Formula	Case	Functional	Remark	Ea(molecular desorption, 250 °C) in the Arrhenius rate law [eV]	log10 A (s⁻¹), molecular desorption, 250 °C	log10[k_des,mol (s⁻¹)] at 150 °C	log10[k_des,mol (s⁻¹)] at 250 °C	log10[k_des,mol (s⁻¹)] at 350 °C
clean W(110) surface	isopropoxodimethylaluminium adsorbed on a full inhibitor layer of aniline (bound by aniline → C6H6N* + ½ H2; 2.0 per nm²), less one molecule per cell,, cell footprint 1.48 nm²	transition-state theory on r2SCAN+rVV10	not checked against measurements; with estimated vibrations	2.71	19.9	-12.4	-6.2	-2.1